HSE06 on r2SCAN geometries predicts that an O atom (bonded to 3 Ga; 2.84 Å from the defect) at interstitial H (charge -1; as H on metal; nearest metals In at 1.9 Å, In at 1.9 Å, Ga at 2.8 Å, Ga at 2.8 Å and Zn at 3.2 Å) in amorphous InGaZnO4 (remark: such values missed their lab check; a learned potential made the glass; usually not the lowest form at this charge; includes a lasting rearrangement of the glass) has a ¹⁷O quadrupolar coupling constant C_Q of 6.54 MHz.

HSE06 on r2SCAN geometries gives an O atom (neighbours Zn at 2.02 Å (which has 3 O), In at 2.19 Å (6 O), In at 2.22 Å (5 O), In at 2.24 Å (6 O); 3.19 Å from the defect) at interstitial H (charge -1; as H on metal; nearest metals Zn at 1.6 Å, Ga at 1.8 Å, In at 3.0 Å, Zn at 3.5 Å and In at 3.5 Å) in amorphous InGaZnO_x (In/Ga/Zn molar ratio 2/1/2) (remark: such values missed their lab check; a learned potential made the glass; usually not the lowest form at this charge; includes a lasting rearrangement of the glass) a ¹⁷O quadrupolar coupling constant C_Q of 2.00 MHz and an EFG tensor asymmetry of 0.79.

HSE06 on r2SCAN geometries predicts that an O atom (bonded to 2 In and 2 Zn; 3.70 Å from the defect) at an O vacancy (charge 0; the missing O was bonded to 3 In; nearest metals In at 1.8 Å, In at 1.9 Å, In at 2.7 Å, Zn at 3.0 Å and Zn at 3.3 Å) in In-Zn-O in the amorphous phase (In:Zn at. ratio 1:1) (remark: such values missed their lab check; a learned potential made the glass) has a ¹⁷O quadrupolar coupling constant C_Q of -1.71 MHz.

r2SCAN with semicore states predicts that an O atom (bonded to 2 In and 1 Ga at 1.84 to 2.14 Å) in amorphous In-Ga-Zn oxide (In:Ga:Zn = 4:2:3) (defect-free, quenched sample 2) (remark: such values missed their lab check; a learned potential made the glass; the sign means little, as η is near 1) has a ¹⁷O quadrupolar coupling constant C_Q of -3.37 MHz.